DFT results

formula & symmetry & system & method & remark & result \\
\hline
OH-terminated amorphous Ta$_{2}$O$_{5}$ (4.7 OH nm⁻²) & - & reaction [C6H6N]* + MoCl5 → Cl* + [C6H6N]MoCl4* at a full inhibitor layer of aniline (bound by aniline + OH* → C6H6N* + H2O; 3.9 per nm²), 1.27 nm² cell, gas at 10 Pa & transition-state theory on HSE06-D3(BJ)//r²SCAN+rVV10 & not checked against measurements; from a constrained structure, not a true saddle; in the adsorbed product the ligand only bridges to the surface; one patch of a glass that a learned potential made; the slab has a lower form; the top may be a constrained point on the way into the layer; with estimated vibrations & log10 of the reverse rate constant in s⁻¹ (400 °C) 9.6 \\
TaH$_{3}$ adsorbate on TaSi$_{2}$(10-12), Si-terminated & - & - & RPBE//rev-vdW-DF2 & the same calculation in rev-vdW-DF2 missed its lab check; the surface itself rearranges & formation energy (against Ta(s) and H2(g)) -0.18 eV \\
vacuum-separated HfO$_{2}$ (010) slab containing 6 cation layers and constructed from the monoclinic structure (space group P21/c) & - & at +3% biaxial strain, bare & HSE06 on r²SCAN+rVV10 geometries & not checked against measurements; the k-mesh can miss a band edge & ionisation energy (mean of both faces) 8.76 eV; electron affinity (mean of both faces) 3.45 eV; calculated band gap (counting any surface states) 5.3 eV \\
amorphous InGaZnO$_{4}$ with a surface OH concentration of 6.9 per nm² & - & reaction O-Zr(NEtMe)3* + H2O → O-Zr(NEtMe)2(OH)* + HNEtMe (co-reactant's ligand exchange; following O-H* + Zr(NEtMe)4 → O-Zr(NEtMe)3* + HNEtMe; the grafted Zr is bonded to one O and one OH of the surface), 1.16 nm² cell & transition-state theory on HSE06-D3(BJ)//r²SCAN+rVV10 & r2SCAN+rVV10 missed its lab check on barriers; a barrierless path may exist; a lower path may exist; one patch of a glass that a learned potential made & log10 of the rate constant of crossing the barrier in s⁻¹ (from the adsorbed state, 100 °C) 8.9; log10 of the rate constant of crossing the barrier in s⁻¹ (from the adsorbed state, 200 °C) 9.7; log10 of the rate constant of crossing the barrier in s⁻¹ (from the adsorbed state, 300 °C) 10.1; log10 of the rate constant of crossing the barrier in s⁻¹ (from the adsorbed state, 400 °C) 10.5 \\
binding of F⁻ to [MoF$_{6}$(H$_{2}$O)] in water to give [MoF$_{7}$]⁻ and H$_{2}$O & - & - & PBE0-D3(BJ)/SMD//B3LYP-D4 with 12 explicit outer waters & the same calculation in ωB97M-V/SMD missed its lab check; the method's mean absolute error on like measurements is 2.2 log units & log10 of the binding constant at 25 °C 3.6 \\
α-quartz SiO$_{2}$ & #154 & Ge$_{Si}$–N$_{O}$ complex, charge 0, spin 1/2, about C1 symmetry, nucleus: O with 2 Si at 1.61 Å, 3.13 Å from the atom with the most spin & HSE06 & - & isotropic ¹⁷O hyperfine coupling a -1.17 MHz; axial ¹⁷O hyperfine coupling b (A∥ = a + 2b) -0.71 MHz; quadrupole coupling eQVzz/h of ¹⁷O -5.51 MHz; field-gradient asymmetry η 0.17; net spin on the atom (in its Voronoi cell) 0.003 electrons; net p spin on the atom (in its PAW sphere) 0.002 electrons \\
a free-standing (100) film of 8 cation layers cut from tetragonal (P42/nmc) ZrO2 & - & indexed on a 3.6 × 3.6 × 5.2 Å cell, at +3% biaxial strain, bare & HSE06 on r²SCAN+rVV10 geometries & not checked against measurements; the film left that phase as it relaxed, and what it became depends on the search; the k-mesh can miss a band edge & ionisation energy (mean of both faces) 6.88 eV; electron affinity (mean of both faces) 1.60 eV; calculated band gap (counting any surface states) 5.3 eV \\
isolated Br⁰–Rb⁰ atom pair & - & lowest electronic state found, classical scattering by the repulsive part of the potential, by centre-of-mass energy & scalar-relativistic ωB97M-V & not checked against measurements & momentum-transfer cross section (at 100 eV) 4.95 Å²; momentum-transfer cross section (at 300 eV) 2.91 Å²; momentum-transfer cross section (at 1000 eV) 1.50 Å²; momentum-transfer cross section (at 3000 eV) 0.788 Å² \\
the gas-phase reaction YCl3(py) → YCl3 + pyridine & - & py: pyridine & CCSD(T)//PBE0-D3(BJ) & not checked against measurements & bond dissociation enthalpy at 298 K 162.4 kJ/mol \\
isolated Cl⁰–Lu⁰ atom pair & - & lowest electronic state found, classical scattering by the repulsive part of the potential, by centre-of-mass energy & scalar-relativistic PBE0 & not checked against measurements & momentum-transfer cross section (at 100 eV) 4.14 Å²; momentum-transfer cross section (at 300 eV) 2.52 Å²; momentum-transfer cross section (at 1000 eV) 1.33 Å²; momentum-transfer cross section (at 3000 eV) 0.687 Å² \\
Ti$_{5}$Si$_{3}$ & #193 & tungsten diffusion by exchange with a vacancy, on Ti's site, paired with a vacancy of Ti & PBEsol on r²SCAN geometries & not checked against measurements & solute-vacancy binding energy (positive if they attract) 0.05 eV \\
Ta(110) (clean surface) & - & ordered monolayer of the thiol C8H18S (R-SH → RS* + ½ H2, R = octyl), 4.35 molecules per nm², 1 per cell & rev-vdW-DF2 & this kind of calculation missed its lab check; such tilts were far too large & tilt of the tails from the surface normal 38 degrees \\